First-principles data

hydrolysis of the Ge–Sn bond in the GeSn cluster model GeH2(OH)-SnH3 by H2O in aqueous solution, competing direct path, no adduct formed, not the lowest path found, 3 extra explicit waters, pure water by r2SCAN-D4/SMD//B3LYP-D4 (remark: this method missed its lab check) -> effective activation Gibbs energy at 25 °C (maximum rise above the lowest preceding minimum, reactants included) 104.2 kJ/mol
monoclinic HfO2, space group P21/c, doped with nickel (9.38% of cation sites) and containing 4.69% compensating oxygen vacancies, zero pressure, one Hf29Ni3O61 SQS by DFT (PBEsol) (remark: not checked against measurements) -> relative energy (polar Pca2_1 phase = 0) -43.7 meV per formula unit
oxidative addition reaction IrH(CO)3 + H2 → IrH3(CO)3 in the gas phase by ωB97M-V//ωB97X-D3(BJ) (remark: this method missed its lab check on transition metals' reaction enthalpies) -> enthalpy change of the reaction at 298 K -92.0 kJ/mol, Gibbs free energy change for the reaction at 100 °C and 1 bar -42.5 kJ/mol, Gibbs free energy change for the reaction at 200 °C and 1 bar -28.9 kJ/mol, Gibbs free energy change for the reaction at 300 °C and 1 bar -15.2 kJ/mol, Gibbs free energy change for the reaction at 400 °C and 1 bar -1.4 kJ/mol
rutile TiO2 with 2 Al_Ti and 1 V_O per 16-f.u. cell, min-energy config. found, (101) film, 50% of full strain to RuO2 lattice, SG P1, ideal rutile axes by r2SCAN+rVV10 (remark: not checked against measurements; the rutile cell can't hold a distortion that may lower it; for one orientation of the dopants; undoped rutile TiO2 comes out much too soft; includes local shifts around the defects) -> average Ti polar off-centering along a 0.034 Å, mean Ti polar displacement along the b axis 0.033 Å, mean Ti polar displacement ⟨u_c⟩ 0.001 Å
reaction Al(CH2CHCH2)(N(CH3)2)2* → Al(N(CH3)2)2* + CH2CHCH2* on Al/Co-terminated CoAl(110) by optB88-vdW//rev-vdW-DF2 (remark: this method puts whole depositions too far uphill; the program warned about an electronic state) -> reaction energy relative to isolated adsorbed species, without coadsorbate interactions -0.12 eV
single substitutional Al impurity in the surface plane of Mo(111) by r2SCAN+rVV10 on rescaled rev-vdW-DF2 geometries (remark: the same calculation in rev-vdW-DF2 missed its lab check on pure metals) -> substitutional energy of Al at the Mo site (μ_Al and μ_Mo from the pure solids) -1.36 eV, seg. energy (ref. like site at depth 5.2 Å, negative favors this site) -1.25 eV
TiCl2I⁺ formation from gas-phase TiCl3I (e⁻ + TiCl3I → TiCl2I⁺ + Cl + 2e⁻) by ωB97M-V//ωB97X-D3(BJ) (remark: not checked against measurements) -> thermochemical threshold at 0 K 12.57 eV
hafnium orthosilicate [#141], (H_i + V_O) complex, most stable configuration of each charge state by DFT (r2SCAN) (remark: not checked against measurements) -> lowest principal elastic dipole moment at charge -3 and E_F = E_v (positive sign: defect expands the lattice) 1.7 eV, middle of the three eigenvalues of the elastic dipole P, charge state q = -3, Fermi level pinned at the VBM, P > 0 for expansion 8.4 eV, most positive principal value of the elastic dipole tensor for charge state -3, Fermi level pinned at the VBM (positive for an expansive defect) 14.1 eV